According to OFR2, NbIrAgAl (P42/mmc) has a calculated band-gap energy of 0.00 eV.
According to DFT-PBEsol, Ba2FeF6 (I4/mmm) (spins ferromagnetic) has a calculated band-gap energy of 0.00 eV.
According to SCAN0, MgAl2SnO6 (magnesium aluminum tin oxide) (P-3m1) has a calculated band-gap energy of 2.68 eV.
According to DFT-r2SCAN, MoCr2Ge (Ama2) (-3% biaxial strain in the (010) plane) has a calculated band-gap energy of 0.00 eV.
At the DFT (LDA) level, C6H4ClN3 (P-1) (at 1 GPa) shows a calculated band-gap energy of 2.69 eV.
According to HSE12, MgMn2NbO6 (magnesium manganese niobium oxide) (P1) has a calculated band-gap energy of 3.52 eV.
At the mBJ level, zinc blende cadmium sulphide (F-43m) (+2% uniaxial deformation along [110]) shows a calculated band-gap energy of 2.54 eV. Experiment gives unstrained CdS (sphalerite, F-43m) a band gap of 2.42 eV (298 K).
According to DFT-HSE06, NpOSe (P4/nmm) (remark: doubtful: the run may have ended in a false, metastable or unconverged electronic or spin state) has a calculated band-gap energy of 0.00 eV.
According to DFT-HSE06, chalcopyrite cadmium silicon phosphide ((001) biaxial strain, ε_∥ = +1.5%, ε_⊥ = 0) has a calculated band-gap energy of 2.00 eV. Experiment gives unstrained CdSiP2 (chalcopyrite, I-42d) a band gap of 2.2 eV (0 K).
According to GW (G0W0@PBEsol), sulphur (Pm-3m) has a calculated band-gap energy of 0.00 eV. Measurements on S (native sulfur, Fddd) find a band gap of 2.6 eV (approximate).
At the DFT-r2SCAN level, Co8Fe4Si3Ge (Pm-3m) shows a calculated band-gap energy of 0.00 eV.
According to rVV10, 2H-niobium diselenide (P63/mmc) (-1% uniaxial deformation along [11-20]) has a calculated band-gap energy of 0.00 eV. Experiment gives unstrained NbSe2 (P63/mmc) a band gap of 0 eV (a metal, no gap).